Computed values

[DFT (PBEsol)] CsRbNbI6 [F-43m]: cell volume per atom = 39.9 A^3/atom
[HSE03] monoclinic ZnCa3Sr [Cm], neutral point defect Zn_Sr (12-fold site), supercell of 30 atoms: electronic density of states near the Fermi level (within about 0.4 eV) = 0.888 states/eV per atom
[DFT (PBEsol)] IrBa3O6, slab model of the (010) surface, thickness: approx. 12 Å, indexing: ordered cell (remark: not the ground state): calculated bandgap energy = 0.00 eV
[DFT-LDA] monoclinic Al6N3P2As [Pm], point defect Sn_As, on 1 of 4 sublattice sites (remark: doubtful: it includes the strain energy of another functional's geometry): ΔE_sub = 2.06 eV